SOGGA run on tetragonal Cu3Ag5 [P4/mmm, no. 123], Pb_{Ag} (site 2 of 3), 1 out of 20 (remark: doubtful) finished: density of electronic states g(E) within roughly 0.4 eV on either side of the Fermi level = 0.313 states/eV per atom
r2SCAN+SOC run on rhombohedral MoWSi3C5 [R3m, no. 160] (remark: doubtful: the average over energy may be far from the value at the Fermi level itself, and can even change the other way) finished: density of electronic states g(E) within roughly 0.4 eV on either side of the Fermi level = 0.344 states/eV per atom
DFT-LDA run on HfNb3V2N6 [P3m1], neutral V vacancy (site 1 of 2), 48-atom cell finished: density of electronic states g(E) within roughly 0.4 eV on either side of the Fermi level = 0.398 states/eV per atom
hybrid DFT (HSE06) run on trigonal Sn2FeSr3O9 [P-3m1, no. 164] finished: density of electronic states g(E) within roughly 0.4 eV on either side of the Fermi level = 0.074 states/eV per atom, electron spin polarization in an energy window around E_F = 99.88 %, largest local spin magnetic moment μ_spin = 3.714 μ_B
vdW-DF run on tetragonal HgZr [P4/mmm, no. 123], Ta_{Zr}, 1 out of 16 finished: density of electronic states g(E) within roughly 0.4 eV on either side of the Fermi level = 0.943 states/eV per atom
r2SCAN-L run on orthorhombic Nb5Ta3Sc [Imm2, no. 44] finished: density of electronic states g(E) within roughly 0.4 eV on either side of the Fermi level = 1.384 states/eV per atom
hybrid DFT (HSE06) run on cubic TaSr6O8 [Fm-3m, no. 225] finished: density of electronic states g(E) within roughly 0.4 eV on either side of the Fermi level = 0.197 states/eV per atom
HISS run on ζ′-Au₅Sn, tin-site rhenium, substitution level 1/4 finished: density of electronic states g(E) within roughly 0.4 eV on either side of the Fermi level = 0.311 states/eV per atom
HSE06+D3(BJ) run on monoclinic PtHf3S4Te4 [P2/m, no. 10] finished: density of electronic states g(E) within roughly 0.4 eV on either side of the Fermi level = 0.200 states/eV per atom
hybrid DFT (HSE06) run on cubic Cr2Ti [Fd-3m, no. 227], Sb_{Cr}, 1 out of 16 finished: density of electronic states g(E) within roughly 0.4 eV on either side of the Fermi level = 0.496 states/eV per atom
WC run on Heusler AlRu2Nb finished: density of electronic states g(E) within roughly 0.4 eV on either side of the Fermi level = 0.118 states/eV per atom
optB88-vdW run on Ca3PdGa3Sn2 [P-62m] finished: density of electronic states g(E) within roughly 0.4 eV on either side of the Fermi level = 0.405 states/eV per atom
r2SCAN+rVV10 run on tetragonal ordered Ta0.5Nb0.5Mo3 [P4/mmm, no. 123], W_{Nb}, 1 out of 4 finished: density of electronic states g(E) within roughly 0.4 eV on either side of the Fermi level = 0.463 states/eV per atom
hybrid DFT (HSE06) run on cubic Ru7Hf4Ge6 [Im-3m, no. 229], Nb_{Hf}, 1 out of 8 finished: density of electronic states g(E) within roughly 0.4 eV on either side of the Fermi level = 0.347 states/eV per atom
DFT (PBEsol) run on tetragonal V7Ge [I4/mmm, no. 139], neutral Ge_{V} (site 2 of 3), 32-atom simulation cell finished: density of electronic states g(E) within roughly 0.4 eV on either side of the Fermi level = 1.064 states/eV per atom
DFT (r2SCAN) run on tetragonal Al4Fe3 [I4/mmm, no. 139], Zn_{Fe} (9-fold site), 1 out of 15 finished: density of electronic states g(E) within roughly 0.4 eV on either side of the Fermi level = 0.380 states/eV per atom, electron spin polarization in an energy window around E_F = -5.33 %, net magnetic moment of the simulation cell (spin only) = 18.84 μ_B, largest local spin magnetic moment μ_spin = 2.450 μ_B
TM run on orthorhombic WV3 [Immm, no. 71] finished: density of electronic states g(E) within roughly 0.4 eV on either side of the Fermi level = 1.310 states/eV per atom
HISS run on monoclinic NiCo3P4 [Pm, no. 6], neutral Va_{P} (next to 5 Co and 1 Ni), 32-atom simulation cell finished: density of electronic states g(E) within roughly 0.4 eV on either side of the Fermi level = 0.272 states/eV per atom
DFT (r2SCAN) run on tetragonal InNb2Hf2 [I4/mmm, no. 139], Ag_{In}, 1 out of 5 finished: density of electronic states g(E) within roughly 0.4 eV on either side of the Fermi level = 0.869 states/eV per atom
DFT (PBEsol) run on triclinic Cu2La2P3 [P-1, no. 2] finished: density of electronic states g(E) within roughly 0.4 eV on either side of the Fermi level = 0.182 states/eV per atom
SOGGA run on monoclinic WV2TiSi8 [P2, no. 3] finished: density of electronic states g(E) within roughly 0.4 eV on either side of the Fermi level = 0.406 states/eV per atom
LAK run on tetragonal RhSrGe3 [I4mm, no. 107] finished: density of electronic states g(E) within roughly 0.4 eV on either side of the Fermi level = 0.382 states/eV per atom
DFT (PBEsol) run on WC-type TaN finished: density of electronic states g(E) within roughly 0.4 eV on either side of the Fermi level = 0.059 states/eV per atom
DFT (PBEsol) run on orthorhombic Rh8Sr3B6 [Fmmm, no. 69] finished: density of electronic states g(E) within roughly 0.4 eV on either side of the Fermi level = 0.272 states/eV per atom
DFT (r2SCAN) run on rhombohedral PdPt4S8 [R-3m, no. 166], neutral Pd_{i}, 26-atom simulation cell finished: density of electronic states g(E) within roughly 0.4 eV on either side of the Fermi level = 0.329 states/eV per atom
DFT (r2SCAN) run on AuSnSb2 [I-42d], Si substituting for Sn, 1 in 8 finished: density of electronic states g(E) within roughly 0.4 eV on either side of the Fermi level = 0.426 states/eV per atom
DFT (r2SCAN) run on tetragonal Ni9Co3Fe4 [P-4m2, no. 115] finished: density of electronic states g(E) within roughly 0.4 eV on either side of the Fermi level = 0.581 states/eV per atom, electron spin polarization in an energy window around E_F = -51.23 %, largest local spin magnetic moment μ_spin = 3.204 μ_B
MVS run on tetragonal UNCl [P4/nmm, no. 129], Ta_{U}, 1 out of 8 (remark: doubtful) finished: density of electronic states g(E) within roughly 0.4 eV on either side of the Fermi level = 0.108 states/eV per atom, electron spin polarization in an energy window around E_F = 99.99 %
DFT (PBEsol) run on tetragonal AgPd5Se [P4/mmm, no. 123] finished: density of electronic states g(E) within roughly 0.4 eV on either side of the Fermi level = 0.547 states/eV per atom
WC run on hexagonal Al5W [P6322, no. 182], Re_{Al} (site 2 of 3), Re doping level: 10% finished: density of electronic states g(E) within roughly 0.4 eV on either side of the Fermi level = 0.373 states/eV per atom
r2SCAN+SOC run on CrB-type ZrSi, In_{Si}, 1 out of 12 finished: density of electronic states g(E) within roughly 0.4 eV on either side of the Fermi level = 0.313 states/eV per atom
DFT (PBEsol) run on orthorhombic Zn3Sr [Pmmn, no. 59], Mg_{Zn} (site 1 of 2), Mg doping level: 4.17% finished: density of electronic states g(E) within roughly 0.4 eV on either side of the Fermi level = 0.500 states/eV per atom